crystal, symmetry, case, method, remark, result
NbIr, P4/mmm, -, PBEsol+DMFT, -, largest local d moment surviving at long times in the paramagnet 0.094 μ_B; instantaneous d-shell moment (maximum over sites) 1.714 μ_B
MnFeNi2, R3m, "(11-20) surface, 6.1 Å film", GGA-PBEsol, doubtful, E_vac − E_F 4.3 eV
ordered GeSe0.5Te0.5, -, 2D sheet, SCAN, -, calculated maximum gap around the Fermi energy 0.825 eV; calculated gap between the highest occupied and lowest unoccupied levels 0.825 eV
Ru5Rh2Al7, No. 10, "Sn_Al defect (site 3 of 4), 1 out of 14", r²SCAN+rVV10, -, substitution energy 1.3 eV